Computed values

With PBE, we obtain for monoclinic ZnCd2Te3 (Cm) (+1% [001] uniaxial strain, lateral dimensions fixed) an orientationally averaged effective hole mass (harmonic average) of 0.145 m₀, a strain-induced change in total energy of 0.476 meV/atom and an axial stress under uniaxial loading (tensile positive) of 0.613 GPa. Calculations on monoclinic Al2AsP (P21/m) with PBE yield an orientationally averaged effective hole mass (harmonic average) of 0.263 m₀. With PBEsol, we obtain for rhombohedral Mg4Cd3S4Se3 (R3m) (-1.2% isotropic strain within the (11-20) plane) (remark: doubtful: the differences between the cells may be largely numerical noise or rounding) an orientationally averaged effective hole mass (harmonic average) of 0.432 m₀. With PBEsol, we obtain for Mg3InGaO6 (R3m) (remark: doubtful) an orientationally averaged effective hole mass (harmonic average) of 2.198 m₀. With PBEsol, we obtain for tetragonal SnZrSrBaO6 (P4/nmm) (remark: doubtful) an orientationally averaged effective hole mass (harmonic average) of 1.334 m₀. With PBEsol, we obtain for In2Ga3AlN6 (Cm) (-0.75% biaxial strain in the (100) plane) (remark: doubtful) an orientationally averaged effective hole mass (harmonic average) of 0.312 m₀. Calculations on monoclinic Ga3AlN4 (Pc) with vdW-DF-cx yield an orientationally averaged effective hole mass (harmonic average) of 0.469 m₀. With PBEsol, we obtain for monoclinic Sc2GeSiO7 (Cm) (remark: doubtful) an orientationally averaged effective hole mass (harmonic average) of 2.927 m₀. Calculations on cubic AlInP2 (F-43m) with PBEsol yield an orientationally averaged effective hole mass (harmonic average) of 0.265 m₀. Calculations on Zn3TeO6 (R3) with PBEsol yield an orientationally averaged effective hole mass (harmonic average) of 1.869 m₀. With PBEsol, we obtain for rhombohedral scandium aluminate (R3m) (-1% uniaxial deformation along [11-20]) an orientationally averaged effective hole mass (harmonic average) of 0.863 m₀, a strain-induced change in total energy of 0.783 meV/atom and an axial stress under uniaxial loading (tensile positive) of -2.269 GPa. Calculations on monoclinic Al3InPAs3 (Pm) (-1.6% uniaxial deformation along [001]) with PBE+D4 yield an orientationally averaged effective hole mass (harmonic average) of 0.245 m₀. Calculations on tetragonal Pb4SeS3 (P4/mmm) with rev-vdW-DF2 (remark: doubtful: the gap is so narrow that the bands may be inverted) yield an orientationally averaged effective hole mass (harmonic average) of 0.121 m₀. Calculations on tetragonal Cd2Sn3MgO6 (P4mm) with PBE+D3(BJ) yield an orientationally averaged effective hole mass (harmonic average) of 0.916 m₀. Calculations on ZrSi5N8 (I-4) (-0.75% biaxial strain in the (001) plane) with GFN1-xTB (tight binding) (remark: doubtful) yield an orientationally averaged effective hole mass (harmonic average) of 3.266 m₀. With PBE, we obtain for tetragonal W2CaBaO8 (I-4) (external pressure of 15 GPa) an orientationally averaged effective hole mass (harmonic average) of 1.675 m₀.